Computed values

Ba2S5SnSr2 [Cm] was studied in DFT (PBEsol) (remark: doubtful), where its effective mass of electrons equals 0.46 m0.